{"formula": "tetragonal Hf1 Nb1 Sn1", "sg": "I4/mmm, no. 139", "xc": "r2SCAN meta-GGA", "formation energy [eV atom⁻¹]": -0.35}
{"formula": "rhombohedral Ba1 Mn3 O38 Ti18", "sg": "R-3, no. 148", "xc": "r2SCAN+U", "density [g/cm^3]": 4.46, "formation energy with respect to competing phases [meV per atom]": -1}
{"formula": "triclinic Cu1 Mn2 O9 Sr4", "sg": "P1, no. 1", "xc": "r2SCAN+U+rVV10", "remark": "the magnetic order is undecided", "net magnetization [μB/atom]": 0.06}
{"formula": "TaCo2Pd", "sg": "R-3m", "xc": "r2SCAN meta-GGA", "density [g/cm^3]": 12.79, "formation energy with respect to competing phases [meV per atom]": 70, "cohesive energy per atom [eV atom⁻¹]": 5.54, "N(E_F) [per eV per atom]": 0.51}
{"formula": "rock-salt SrSe", "sg": "Fm-3m", "xc": "r2SCAN+rVV10", "density [g/cm^3]": 4.55, "formation energy with respect to competing phases [meV per atom]": -511, "cohesive energy per atom [eV atom⁻¹]": 4.71, "measured": "density 4.54 g/cm³, cohesive energy 4.02 eV per atom (heats of formation)"}
{"formula": "tetragonal Li8 Sb2 Te1", "sg": "I4/mmm, no. 139", "xc": "r2SCAN meta-GGA", "density [g/cm^3]": 3.37, "formation energy with respect to competing phases [meV per atom]": 21, "cohesive energy per atom [eV atom⁻¹]": 2.66}
{"formula": "tetragonal Os1 Sb5 Ti10", "sg": "I422, no. 97", "xc": "PBEsol+DMFT at 600 K with a fixed double counting, paramagnetic", "DMFT bandgap E_g in the PM phase [eV]": 0.0, "m*/m_band (DMFT)": 1.20, "coefficient of the T-linear electronic heat capacity per formula unit in DMFT [mJ/(mol K²)]": 31.3, "largest unscreened (instantaneous) local moment along one axis within DMFT [μB]": 1.69, "largest PM-state long-lived site magnetic moment along one axis calculated with DMFT [μB]": 0.20}
{"formula": "monoclinic N6 Si2 Sr5", "sg": "C2/c, no. 15", "xc": "the RPA on formation and cohesion (on r2SCAN's orbitals)", "E_coh (RPA) [eV atom⁻¹]": 4.61, "RPA formation energy [eV atom⁻¹]": -1.13}
{"formula": "sulvanite Cu3VS4", "xc": "DD-r2SCANH with spin-orbit coupling", "DD-r2SCANH minimum direct gap minus fundamental gap [eV]": 0.37}
{"formula": "chalcopyrite AgAlSe2", "xc": "HSE06+D3", "calculated energy band gap [eV]": 2.44, "measured": "band gap 2.55 eV (chalcopyrite)"}
{"formula": "rhombohedral As1 Ca2 I1", "sg": "R-3m, no. 166", "xc": "HSE06 hybrid DFT", "calculated energy band gap [eV]": 2.25}
{"formula": "rhombohedral Ba1 Br3 Cs1", "sg": "R3c, no. 161", "xc": "r2SCAN+rVV10", "atomic volume [Å³/atom]": 45.4}